Computed values

compound  space group  system  method  remark  result
amorphous In-Ga oxide (In:Ga = 1:2)  -  In atom (with a share of the trapped electrons; neighbours O at 2.13, 2.24 and 2.28 Å; nearest metal In at 2.94 Å; 1.91 Å from the defect) at an O vacancy (charge 0; the missing O was bonded to 4 In; nearest metals In at 1.9 Å, In at 2.1 Å, In at 2.2 Å, Ga at 3.3 Å and In at 3.6 Å)  r2SCAN meta-GGA  not checked against measurements; a learned potential made the glass; with the core hole its sign may differ  initial-state In 1s binding energy relative to the average for indium in the defect-free film 0.62 eV; initial-state contribution to the In 1s binding energy shift, referenced to the same atom with no defect present 0.27 eV
beta-Si$_{3}$N$_{4}$  #176  Au atom occupying a Si lattice site (AuSi), off-centre Au configuration, q = -3, n$_{def}$ = 1 × 10^20 cm^-3, phonon–electron scattering omitted  PBEsol (partly with r2SCAN force constants) + T-matrix and Boltzmann transport  the same calculation in r2SCAN missed its lab check on dopants that give free carriers; the defect's scattering is probably a little low; this method makes the pure crystal's conductivity far too high  average phonon-defect relaxation rate 1/τ at 2 THz, force-constant change only 3.7 ns⁻¹; average phonon-defect relaxation rate 1/τ at 3 THz, force-constant change only 44 ns⁻¹; average phonon-defect relaxation rate 1/τ at 4 THz, force-constant change only 180 ns⁻¹; average phonon-defect relaxation rate 1/τ at 6 THz, force-constant change only 270 ns⁻¹; average phonon-defect relaxation rate 1/τ at 8 THz, force-constant change only 250 ns⁻¹; average phonon-defect relaxation rate 1/τ at 12 THz, force-constant change only 210 ns⁻¹
pristine iridium (111) substrate  -  C atom (bonded to O and Mo, and to Ir of the surface; one of 3 alike) of intact adsorbed Mo(CO)6, surface coverage 0.98 nm⁻²  PBEsol ΔSCF on r2SCAN+rVV10 geometries  not checked against measurements; at best metastable, as a reacted form is lower  C 1s core-level shift (work function of the adsorbate-free surface added) with respect to C bound to O and Mo in gaseous molybdenum hexacarbonyl -1.78 eV
4H-SiC  P63mc  Fe on Si's site, 4H polytype, charge +1, spin 3/2, on the hexagonal site of Si, about C3v symmetry, nucleus: Si with 4 C at 1.88 to 1.89 Å, 3.08 Å from the atom with the most spin, mean of 3 alike  PBEsol on HSE06 geometries  the ground state is unsure; not a gapped ground state in this method  N↑ − N↓ in the atom's Voronoi cell 0.021 electrons
hydroxylated monoclinic ZrO2(001), with 7.5 bridging OH per nm²  -  reaction O-H* + Hf(NEtMe)4 → O-Hf(NEtMe)3* + HNEtMe (first ligand exchange), 1.07 nm² supercell  RPBE//r2SCAN+rVV10  r2SCAN+rVV10 missed its lab check on barriers  overall energy barrier including desorption (largest rise from any state to a subsequent one) 1.81 eV
amorphous In-Zn oxide (In:Zn = 1:1)  -  In atom (bonded to 5 O; to 4 O without the defect; 3.97 Å from the defect) at an O vacancy holding one H (charge +1; as H on metal; the missing O was bonded to 2 In and 1 Zn; nearest metals In at 2.0 Å, Zn at 2.1 Å, In at 2.2 Å, In at 3.1 Å and Zn at 3.7 Å)  r2SCAN meta-GGA  such values missed their lab check, which had only other elements; a learned potential made the glass  ¹¹⁵In NMR quadrupolar coupling parameter C_Q -294 MHz; quadrupolar asymmetry 0.59
alpha-quartz SiO$_{2}$  -  complex of a F atom occupying an O lattice site and a F atom occupying an O lattice site (FO–FO), charge +1, spin 1/2, about C1 symmetry, nucleus: Si with 3 O at 1.59 to 1.60 Å, with the most spin  DD-PBE0 on HSE06 geometries  this charge is never the stable one; the isotropic part lacks core polarization  ²⁹Si a$_{iso}$ -520 MHz; silicon-29 dipolar hyperfine coupling constant (A∥ − A$_{iso}$)/2 -37.5 MHz
diamond cubic Si  Fd-3m  Al on Si's site next to Ga on Si's site, charge -1, spin 1/2, about C3v symmetry, nucleus: Al with 3 Si at 2.41 Å and 1 Ga at 2.60 Å, part of the defect, 2.6 Å from the atom with the most spin  DD-PBE0 on HSE06 geometries  the isotropic part lacks core polarization  isotropic ²⁷Al HFCC 48.0 MHz; b(²⁷Al) = (A$_{∥}$ − A$_{iso}$)/2 28.3 MHz
a-InGaZnO$_{4}$ at a low density of 5.53 g/cm³  -  Zn atom (bonded to 4 O; 2.49 Å from the defect) at interstitial H (charge -1; as H on metal; nearest metals Zn at 1.8 Å, In at 1.9 Å, Zn at 2.5 Å, Ga at 2.8 Å and In at 3.1 Å)  r2SCAN meta-GGA  such values missed their lab check; a learned potential made the glass; usually not the lowest form at this charge  C_Q(⁶⁷Zn) 22.4 MHz; quadrupolar asymmetry 0.17
AlN (wurtzite), Zn content 8.33% and Si content 8.33% of cation sites  -  (0001) film, ε$_{xx}$ = ε$_{yy}$ = -1%, single SQS cell (Al$_{40}$Zn$_{4}$Si$_{4}$N$_{48}$), single ferroelectric domain  DFT (PBEsol)  not checked against measurements  elastic stiffness coefficient c11 (Voigt notation) 385 GPa; elastic stiffness coefficient c12 (Voigt notation) 149 GPa; elastic stiffness coefficient c13 (Voigt notation) 109 GPa; elastic stiffness coefficient c33 (Voigt notation) 379 GPa; elastic stiffness coefficient c44 (Voigt notation) 102 GPa
transformation of H$_{2}$O plus Si(OH)$_{3}$(CH$_{2}$OH) into CH$_{3}$OH plus Si(OH)$_{4}$ under aqueous conditions  -  pure water as a continuum only, non-dissociated solutes at 1 mol/L  ωB97M-V/SMD//B3LYP-D4  checked against only a few measurements  ΔG$_{rxn}$ at 25 °C -118.3 kJ mol⁻¹; electronic energy difference ΔE$_{el}$ (products minus reactants) -108.9 kJ mol⁻¹
pristine W(110) compared to a-SiO$_{2}$ with a surface OH density of 4.1 per nm²  -  initial uptake of triethylaluminium after the inhibitor (dimethylamino)trimethylsilane (100 Pa; a layer with a one-molecule gap in each cell wherever it stays), at 10 Pa precursor  transition-state theory on rev-vdW-DF2//r2SCAN+rVV10 (no better than guessing on published processes)  this method missed its lab check on sticking probabilities; first steps on ideal surfaces, not a film's selectivity; one patch of a glass that a learned potential made; the slab has a lower form; this approach missed its lab check on selectivity; uptake on SiO2 may be too high; uptake on W(110) may be too high  decadic logarithm of the uptake rate ratio r(W(110))/r(SiO$_{2}$) at 150 °C 4.0; decadic logarithm of the uptake rate ratio r(W(110))/r(SiO$_{2}$) at 250 °C 4.5